At the HSE06+D3(BJ) level, a sheet of Nb2CSSe [P3m1] (3 layers) shows a density of states within about 0.2 eV of the Fermi level of 0.220 states/eV per atom.